According to r²SCAN, LaZr2Pd9 in P4/mmm, #123 has a temperature coefficient of resistance (TCR) at room temperature of 0.36 % per K, a volume resistivity at 77 K of 1.1 μΩ cm, a 300 K resistivity of a 8 nm line along the most conductive of the three axes of 14 μΩ cm, a current-weighted MFP at room temperature of 55 nm, a Drude lifetime τD at room temperature of 66 fs and an electronic contribution to the thermal conductivity at room temperature (Wiedemann–Franz law) of 110 W m⁻¹ K⁻¹.